Simulation summary

Hf in place of Si at the interface of SiO2 on Si(111), abrupt model, 1.95×10¹⁴ per cm²
functional: DFT-HSE06
remark: a nearly equal site gives another shift; energies inside the oxide are probably several eV too high; a lone dopant may differ; an idealized interface; this method failed its lab check
relative energy E_rel on an interior Si lattice site (main interface site taken as zero): 4.09 eV
substitutional site energy on the Si site at the interface, relative to the main interface site: -0.05 eV
E(Si site, bulk SiO2) − E(main interface site): 0.66 eV

stack of two Hf3Se2 monolayers
functional: r2SCAN+rVV10
normal stiffness Kn: 63.2 GPa/nm
tangential interface stiffness (Kt): 47.5 GPa/nm
vertical distance between the layers' facing surface atoms: 2.719 angstrom

Ag with Ca in solid solution
functional: DFT-r2SCAN
stacking-fault energy slope: -1.372 mJ/m² per at.%
stacking fault energy of the pure metal: 18.212 mJ/m²
volume increase per atom of solute in solid solution: 10.426 Å^3

Sc2O3(110) with an Ag(001) overlayer
functional: r2SCAN+rVV10
interfacial spacing d: 2.20 angstrom

Pm-3m SrTiO3(100) on Fm-3m SnF3(100)
functional: r2SCAN+rVV10
work of interfacial separation: 1.22 J/m2
shortest distance across the interface: 1.98 angstrom
interface dipole potential step ΔV: -3.24 eV

P4/mcc TaTe4(100) on F-43m GaAs(110)
functional: r2SCAN+rVV10 with HSE06 band edges
remark: this method failed a lab check: a barrier's change between two metals on one substrate
n-SBH: 0.67 eV
p-SBH: 0.63 eV

1L-GaTe in contact with Mo(111)
functional: r2SCAN+rVV10
remark: the sheet didn't stay whole
work of separation without relaxation: 3.534 J/m2
height of the monolayer above the substrate surface: 1.438 angstrom
contact work function: 4.130 eV
vacuum level shift on adding the 2D layer: 0.608 eV

C2/m CuAl(10-1) on P63mc AlN(10-10)
functional: r2SCAN+rVV10
remark: this method failed a lab check: work of separation
work of interfacial separation: 1.99 J/m2